Simulation summary

compound  case  theory  remark  log10 of the Eyring rate per bond in s⁻¹ (80 °C, 1 mol/L of etchant)
cleavage of the Si–O bond by HF in water for the Si(OH)F₂-OSiH₃ cluster model of SiO₂  2 further explicit waters, etchant at 1 mol/L, associative path  PBE0-D3(BJ)/SMD//B3LYP-D4  this method missed its lab check; the change with temperature is unreliable  5.7